- GaAgPdPt (space group P4mm, #99), neutral Ag(Pt), 32-atom supercell, elemental reference states: HSE06 (remark: doubtful: it includes the strain energy of another functional's geometry) formation energy 1.10 eV
- NaTaOCl4, neutral Ta vacancy in a sheet, 28-atom cell, from the pure elements: PBEsol formation energy 12.24 eV
- SnCuPd₂ (space group P4/mmm, #123), neutral Cu(Sn), 32-atom supercell, elemental reference states: r2SCAN+D3(BJ) formation energy 0.56 eV
- ordered LaPd₂Ga₀.₅Al₁.₅ (space group C222, #21), neutral Vac(Pd) (site 1 of 3), 30-atom supercell, elemental reference states: PET-MAD-S 1.6 (machine-learned potential) (remark: doubtful: it relaxed to a cell whose proportions differ from the given one's by over 8%) formation energy 1.84 eV
- Mg2Cd2SeTe3 (space group R3m), neutral Te vacancy (site 3 of 3), 32-atom cell, from the pure elements: PET-OMat-S (machine-learned potential) formation energy 2.55 eV
- BaSrPd2Ga2 (space group P-3m1), neutral Ba interstitial, 24-atom cell, from the pure elements: vdW-DF-C09 (remark: doubtful: it includes the strain energy of another functional's geometry) formation energy 1.44 eV
- Bi₂FeZr₃Sc₃ (space group P-62m, #189), neutral Sc(Zr), 27-atom supercell, elemental reference states: HSE06 (remark: doubtful: it includes the strain energy of another functional's geometry) formation energy -1.18 eV
- Sc₄MgCaO₈ (space group R3m, #160), neutral Vac(Sc) (6-fold site), 28-atom supercell, elemental reference states: r2SCAN formation energy 13.24 eV
- SnGe3Si6 (space group Cm), neutral Si vacancy (site 4 of 6), 30-atom cell, from the pure elements: PBEsol (remark: doubtful) formation energy 2.45 eV
- Al₈NiY₂ (space group P4/mmm, #123), neutral Al(Y), 33-atom supercell, elemental reference states: PET-OMat-S (machine-learned potential) formation energy 2.61 eV
- RhCo3 (space group P63/mmc), neutral Rh-on-Co antisite, 24-atom cell, Co-rich: BEEF-vdW (remark: doubtful: it includes the strain energy of another functional's geometry) formation energy 0.34 eV
- AgAuSb (space group F-43m, #216), neutral Cᵢ, 24-atom supercell, elemental reference states: LDA (remark: doubtful: it includes the strain energy of another functional's geometry) formation energy 5.28 eV